Simulation summary

At the SG4 level, C15 NbCo2 (Fd-3m) shows a lowest optical phonon at the zone centre (negative if imaginary) of -73.49 cm⁻¹.

According to r2SCAN+D3(BJ), C2HgN2S2 (C2/m) (at 2 GPa) has a lowest optical phonon at the zone centre (negative if imaginary) of 27.66 cm⁻¹.

According to SevenNet-0 (machine-learned potential), Ta5W (P-3m1) has a lowest optical phonon at the zone centre (negative if imaginary) of 67.71 cm⁻¹.

According to PET-OMAD-S (machine-learned potential), Na2ZnGeSeS3 (Cm) has a lowest optical phonon at the zone centre (negative if imaginary) of 69.16 cm⁻¹.

According to PBEsol, Sn3Ge4C (P3m1) has a lowest optical phonon at the zone centre (negative if imaginary) of 31.27 cm⁻¹.

According to r²SCAN, Al2SeSTe (Cc) (on the lattice of Ga2SeSTe) has a lowest optical phonon at the zone centre (negative if imaginary) of 53.57 cm⁻¹.

According to PET-OMAD-S (machine-learned potential), CdHgSTe (Cm) (+1.2% shear strain between [010] and [001]) has a lowest optical phonon at the zone centre (negative if imaginary) of 19.16 cm⁻¹.

According to PBEsol, Mg3Au2Zn (Cmmm) has a lowest optical phonon at the zone centre (negative if imaginary) of -26.77 cm⁻¹.

At the PBEsol level, B2PSb (C2/m) shows a lowest optical phonon at the zone centre (negative if imaginary) of -105.8 cm⁻¹.

According to PET-OMat-S (machine-learned potential), wurtzite ZnO (P63mc) has a lowest optical phonon at the zone centre (negative if imaginary) of 96.74 cm⁻¹.

According to r²SCAN, Ti2WIn (P4/mmm) has a lowest optical phonon at the zone centre (negative if imaginary) of 122.1 cm⁻¹.

According to MACE-MPA-0 (machine-learned potential), Lu2PdAg (P4/mmm) (+1.5% uniaxial strain along [110], other dimensions held) has a lowest optical phonon at the zone centre (negative if imaginary) of 52.29 cm⁻¹.

At the LDA level, AgCuBr6 (R-3) shows a lowest optical phonon at the zone centre (negative if imaginary) of 33.13 cm⁻¹.

According to r²SCAN, ordered Ba0.75Ca0.25Se (P4/mmm) has a lowest optical phonon at the zone centre (negative if imaginary) of 40.10 cm⁻¹, a mean electronic relative permittivity of 4.847, a long-wavelength refractive index (mean over directions) of 2.202 and a birefringence (extraordinary less ordinary index) of 0.002.

According to r2SCAN+D3(BJ), V2CP2 (C2/m) has a lowest optical phonon at the zone centre (negative if imaginary) of 155.7 cm⁻¹.

At the PBE0 level, MgCdGe2As4 (I-4) (+2% uniaxial strain along [100]) shows a lowest optical phonon at the zone centre (negative if imaginary) of 60.78 cm⁻¹.